Within DFT (LDA), hexagonal cobalt(II) selenide (space group P6_3/mmc, no. 194) (uniaxial strain ∥ [0001]: -3.6%) is found to have a minimum optical phonon frequency ω_min at the Γ point (imaginary modes negative) of 68.19 1/cm. Within DFT-PBEsol, ScInN2 (space group R-3m) (+1.2% biaxial strain in the (0001) plane) is found to have a minimum optical phonon frequency ω_min at the Γ point (imaginary modes negative) of 128.4 1/cm. tetragonal HfLiGe (space group I4/mmm, no. 139) was studied in PET-MAD-S 1.6 (machine-learned potential), where its minimum optical phonon frequency ω_min at the Γ point (imaginary modes negative) equals 88.01 1/cm. Within PET-MAD-S 1.6 (machine-learned potential), a 2D sheet of SrHfTe6 is found to have a minimum optical phonon frequency ω_min at the Γ point (imaginary modes negative) of 21.64 1/cm. PtNiSi (space group F-43m) (at 10 GPa) was studied in DFT-PBEsol, where its minimum optical phonon frequency ω_min at the Γ point (imaginary modes negative) equals 217.6 1/cm. cubic NiFe2 (space group Fm-3m, no. 225) was studied in DFT-PBEsol, where its minimum optical phonon frequency ω_min at the Γ point (imaginary modes negative) equals 197.1 1/cm. cubic In3GaP4 (space group P-43m, no. 215) (-3.6% uniaxial deformation along [110], cell otherwise fixed) was studied in PET-OMat-S (machine-learned potential), where its minimum optical phonon frequency ω_min at the Γ point (imaginary modes negative) equals 60.36 1/cm. ZnGeN2 (space group R3m) was studied in DFT-PBEsol, where its minimum optical phonon frequency ω_min at the Γ point (imaginary modes negative) equals 119.6 1/cm. Within PET-MAD-S 1.6 (machine-learned potential), GaIn2Sb3 (space group Cmcm) (remark: doubtful: it relaxed to a cell whose proportions differ from the given one's by over 8%) is found to have a minimum optical phonon frequency ω_min at the Γ point (imaginary modes negative) of -107.0 1/cm. Ta3VC2N2 (space group P3m1) was studied in PET-OMAD-S (machine-learned potential), where its minimum optical phonon frequency ω_min at the Γ point (imaginary modes negative) equals 85.99 1/cm. Within CHGNet 0.3.0 (machine-learned potential), a sheet of TaS2 is found to have a minimum optical phonon frequency ω_min at the Γ point (imaginary modes negative) of 150.6 1/cm. HgIn (space group R-3m) (-1.2% biaxial strain in the (0001) plane) was studied in PET-OMAD-S (machine-learned potential), where its minimum optical phonon frequency ω_min at the Γ point (imaginary modes negative) equals 73.01 1/cm.